Computed values

Crystal  Case  Method  Remark  Order of magnitude (log10) of the per-second rate of the lowest-barrier hop from H on metal to hydroxyl at 100 °C, charge +1  Order of magnitude (log10) of the per-second rate of the lowest-barrier hop from H on metal to hydroxyl at 250 °C, charge +1  Order of magnitude (log10) of the per-second rate of the lowest-barrier hop from H on metal to hydroxyl at 400 °C, charge +1
H_O (one H on an O site) in amorphous In-Ga-Sn oxide with In:Ga:Sn = 1:1:1  site average  DD-PBE0 + transition-state theory with r²SCAN prefactors  a learned potential made the glass; not checked against measurements; in r2SCAN it would probably ionise first at some sites  -2.8  1.6  4.2